Computed values

## exchange reaction TaF5(g) + SiH2Cl2(g) → TaClF4(g) + SiH2ClF(g)
PW6B95-D3(BJ)//ωB97X-D3(BJ) results
remark: not checked against measurements
enthalpic barrier at 298 K from infinitely separated reactants along the singlet reaction path: 28.3 kJ/mol

## gas-phase reaction Mo(EtCp)(CO)2(NO) + NH3 → Mo(NH2)(CO)2(NO) + EtCpH
r2SCAN-D4//PBE0-D3(BJ) results
remark: not checked against measurements; the saddle lies below the separated products; the barrier from the reactants' complex may be much higher
ΔH‡ (298 K), one step, relative to separated reactants: 146.1 kJ/mol

## gas-phase reaction cyclo[CH2CHCHCH2CHCHCHCH] → cyclo[CHCHCHCHCHCHCHCH] + H2
RPBE//PBE0-D3(BJ) results
remark: the same calculation in ωB97M-V missed its lab check on main-group barriers
transition-state enthalpy relative to reactants at 298 K, one step: 248.6 kJ/mol

## the gas-phase reaction Sn(OEt)4 + H2O → Sn(OH)(OEt)3 + EtOH
PBE0-D3(BJ) results
remark: not checked against measurements; the saddle lies below the separated products; the reactants first form a complex; the barrier from the reactants' complex may be much higher
ΔH‡ (298 K), one step, relative to separated reactants: -16.4 kJ/mol
entropy of activation at 298 K and 1 bar (elementary step, from separated reactants): -165 J/(mol K)

## gas-phase reaction Si(OiPr)4 + HF → SiF(OiPr)3 + iPrOH
r2SCAN-D4//PBE0-D3(BJ) results
remark: not checked against measurements; the barrier from the reactants' complex may be much higher
ΔH‡ (298 K), one step, relative to separated reactants: 40.2 kJ/mol

## exchange reaction TaF5(g) + SiCl4(g) → TaClF4(g) + SiCl3F(g)
r2SCAN-D4//ωB97X-D3(BJ) results
remark: not checked against measurements
enthalpic barrier at 298 K from infinitely separated reactants along the singlet reaction path: 51.9 kJ/mol

## gas-phase reaction B(NEt2)3 + H2O → B(NEt2)2(OH) + HNEt2
ωB97M-V//PBE0-D3(BJ) results
remark: not checked against measurements; the barrier from the reactants' complex may be much higher
ΔH‡ (298 K), one step, relative to separated reactants: 99.6 kJ/mol
one-step Gibbs free energy barrier at 298 K and 1 bar relative to the separated reactants: 144 kJ/mol
one-step Gibbs free energy barrier at 500 K and 1 bar relative to the separated reactants: 174 kJ/mol
one-step Gibbs free energy barrier at 700 K and 1 bar relative to the separated reactants: 202 kJ/mol

## the gas-phase ligand exchange Zn(C2H5)2 + Si2H6 → ZnH(C2H5) + CH3CH2SiH2SiH3
r2SCAN-D4//ωB97X-D3(BJ) results
remark: not checked against measurements
enthalpic barrier at 298 K from infinitely separated reactants along the singlet reaction path: 108.8 kJ/mol

## the gas-phase reaction Sc(NEtMe)3 + H2O → Sc(NEtMe)2(OH) + HNEtMe
r2SCAN-D4//ωB97M-V results
remark: not checked against measurements; the saddle lies below the separated products; the reactants first form a complex; the barrier from the reactants' complex may be much higher
ΔH‡ (298 K), one step, relative to separated reactants: -94.2 kJ/mol

## gas-phase reaction Hf(CH3)2Cp2 → Hf(CH2)Cp2 + CH4
r2SCAN+rVV10//PBE0-D3(BJ) results
remark: the same calculation in ωB97M-V missed its lab check on main-group barriers; the saddle lies below the separated products
transition-state enthalpy relative to reactants at 298 K, one step: 162.2 kJ/mol

## gas-phase reaction Zn(NEt2)2 → Zn(NHEt)(NEt2) + C2H4
r2SCAN-D4//PBE0-D3(BJ) results
remark: not checked against measurements
HTS − H_reactants at 298 K, single step: 254.0 kJ/mol

## gas-phase protolysis Si(CH3)3(N(CH3)2) + HCl → SiCl(CH3)3 + HN(CH3)2
ωB97M-V//ωB97X-D3(BJ) results
remark: this method missed its lab check on activation energies
enthalpic barrier at 298 K from infinitely separated reactants along the singlet reaction path: 8.9 kJ/mol

## gas-phase reaction Mo(MeCp)(CO)2(NO) + H2 → MoH(CO)2(NO) + MeCpH
ωB97M(2)//PBE0-D3(BJ) results
remark: not checked against measurements; the saddle lies below the separated products; oxidative addition wasn't searched
ΔH‡ (298 K), one step, relative to separated reactants: 247.0 kJ/mol

## homogeneous gas-phase silylation step Al(CH3)2Cl + Si2H6 → Al(SiH3)(CH3)2 + SiH3Cl
ωB97M-V//ωB97X-D3(BJ) results
remark: not checked against measurements
enthalpic barrier at 298 K from infinitely separated reactants along the singlet reaction path: 140.0 kJ/mol

## gas-phase reaction ZnMe(NEtMe) → ZnHMe + MeN=CHMe
PBE0-D3(BJ) results
remark: not checked against measurements
HTS − H_reactants at 298 K, single step: 164.4 kJ/mol
Δ‡S (one step, 298 K, 1 bar): 0 J/(mol K)

## gas-phase reaction InCl3 + H2S → InCl2(SH) + HCl
PBE0-D3(BJ) results
remark: not checked against measurements; the saddle lies below the separated products; the barrier from the reactants' complex may be much higher
ΔH‡ (298 K), one step, relative to separated reactants: -15.3 kJ/mol
entropy of activation at 298 K and 1 bar (elementary step, from separated reactants): -143 J/(mol K)